Simulation summary

CaF2-type NiSi<sub>2</sub> by PBEsol (remark: without LO-TO splitting) → highest optical phonon frequency at Γ 330 cm⁻¹